According to TASK, fluorine interstitial close to the amorphous HfO2/amorphous InGaZn4O7 interface (0.4 Å from interface 2 in a-InGaZn4O7, bonded to 2 Hf for q = +1 and to 1 Hf for q = -1) (remark: one site in one model; a metastable level in HSE06; the glass itself may hold the carrier; includes a wider rearrangement of the stack; involves a charge at which the stack's own anions bond to each other; the defect moves or rebonds away from this site; not converged with the cell's size; the same calculation in HSE06 missed its lab check) has a transition level above valence band of amorphous InGaZn4O7 (+1/0) of 1.39 eV.